Computed values

compound & case & theory & remark & Arrhenius activation energy of the reaction from the adsorbed state (250 °C) [eV] & log10 of the rate constant of the reaction from the adsorbed state in s⁻¹ (250 °C) & log10 of the reverse rate constant in s⁻¹ (250 °C) & log10 of the reaction probability per collision (250 °C) \\
\hline
a-Si₃N₄ with 4.3 NH₂/nm² and 4.3 NH/nm² & reaction N-H* + Hf(NMe2)4 → N-Hf(NMe2)3* + HNMe2 (Hf(NMe2)4 = tetrakis(dimethylamido)hafnium) at a full inhibitor layer of butylamine (bound by BuNH2 → C4H11N*; 1.7 per nm²), 1.16 nm² cell, gas at 10 Pa & transition-state theory on HSE06-D3(BJ)//r²SCAN+rVV10 & not checked against measurements; its edge-sharing tetrahedra may be unusually reactive; one patch of a glass that a learned potential made; the reference layer relaxed to a lower form; the slab has a lower form; with estimated vibrations & 0.42 & 9.1 & 6.7 & -3.8 \\